Calculated properties

HoCrO4 (space group I4122) by r2SCAN+U → B/G ratio 2.72, longitudinal sound velocity 6.01 km/s, transverse elastic wave velocity vt 2.98 km/s, average speed of sound 3.35 km/s, Debye temperature (ΘD) 425 K, minimum phonon thermal conductivity 1.2 W m⁻¹ K⁻¹
Y4Ir3Ag (space group R-3m) by DFT-r2SCAN (remark: metallic, and in good metals electrons carry most of the heat) → B/G ratio 2.77, longitudinal sound velocity 4.13 km/s, transverse elastic wave velocity vt 2.04 km/s, average speed of sound 2.29 km/s, Debye temperature (ΘD) 248 K, minimum phonon thermal conductivity 0.61 W m⁻¹ K⁻¹
ordered Ta0.5Nb2.5Ru (space group I4/mmm) by DFT-r2SCAN (remark: metallic, and in good metals electrons carry most of the heat) → B/G ratio 2.59, longitudinal sound velocity 5.62 km/s, transverse elastic wave velocity vt 2.84 km/s, average speed of sound 3.18 km/s, Debye temperature (ΘD) 370 K, minimum phonon thermal conductivity 0.96 W m⁻¹ K⁻¹
Ba8Zn2Ga (space group C2/m) by DFT-r2SCAN (remark: metallic, and in good metals electrons carry most of the heat) → B/G ratio 1.77, longitudinal sound velocity 2.08 km/s, transverse elastic wave velocity vt 1.18 km/s, average speed of sound 1.31 km/s, Debye temperature (ΘD) 110 K, minimum phonon thermal conductivity 0.20 W m⁻¹ K⁻¹
Sc8CoAl2 (space group Immm) by DFT-r2SCAN (remark: metallic, and in good metals electrons carry most of the heat) → B/G ratio 1.55, longitudinal sound velocity 6.10 km/s, transverse elastic wave velocity vt 3.59 km/s, average speed of sound 3.98 km/s, Debye temperature (ΘD) 429 K, minimum phonon thermal conductivity 0.97 W m⁻¹ K⁻¹
ordered CaRhAs0.5P0.5 (space group Pmc21) by DFT-r2SCAN (remark: metallic, and in good metals electrons carry most of the heat) → B/G ratio 2.40, longitudinal sound velocity 5.12 km/s, transverse elastic wave velocity vt 2.65 km/s, average speed of sound 2.97 km/s, Debye temperature (ΘD) 325 K, minimum phonon thermal conductivity 0.79 W m⁻¹ K⁻¹
Ti2RuIr (space group P4/mmm) by DFT-r2SCAN (remark: metallic, and in good metals electrons carry most of the heat) → B/G ratio 2.47, longitudinal sound velocity 5.75 km/s, transverse elastic wave velocity vt 2.95 km/s, average speed of sound 3.30 km/s, Debye temperature (ΘD) 402 K, minimum phonon thermal conductivity 1.1 W m⁻¹ K⁻¹
MnNi12Si3 (space group P4/mmm) by DFT-r2SCAN (remark: metallic, and in good metals electrons carry most of the heat) → B/G ratio 2.00, longitudinal sound velocity 6.71 km/s, transverse elastic wave velocity vt 3.67 km/s, average speed of sound 4.10 km/s, Debye temperature (ΘD) 555 K, minimum phonon thermal conductivity 1.6 W m⁻¹ K⁻¹
La2Rh2Zn (space group C2/c) by DFT-r2SCAN (remark: metallic, and in good metals electrons carry most of the heat) → B/G ratio 3.74, longitudinal sound velocity 3.75 km/s, transverse elastic wave velocity vt 1.66 km/s, average speed of sound 1.88 km/s, Debye temperature (ΘD) 199 K, minimum phonon thermal conductivity 0.50 W m⁻¹ K⁻¹
DyOsB4 (space group Pbam) by DFT-r2SCAN (remark: metallic, and in good metals electrons carry most of the heat) → B/G ratio 1.26, longitudinal sound velocity 6.88 km/s, transverse elastic wave velocity vt 4.27 km/s, average speed of sound 4.70 km/s, Debye temperature (ΘD) 646 K, minimum phonon thermal conductivity 1.8 W m⁻¹ K⁻¹
scheelite-type LuVO4 (space group I41/a) by DFT-r2SCAN → B/G ratio 2.47, longitudinal sound velocity 6.00 km/s, transverse elastic wave velocity vt 3.08 km/s, average speed of sound 3.45 km/s, Debye temperature (ΘD) 457 K, minimum phonon thermal conductivity 1.3 W m⁻¹ K⁻¹
Th5Np3S8 (space group R-3m) by DFT-r2SCAN (remark: metallic, and in good metals electrons carry most of the heat) → B/G ratio 2.79, longitudinal sound velocity 4.10 km/s, transverse elastic wave velocity vt 2.02 km/s, average speed of sound 2.27 km/s, Debye temperature (ΘD) 237 K, minimum phonon thermal conductivity 0.56 W m⁻¹ K⁻¹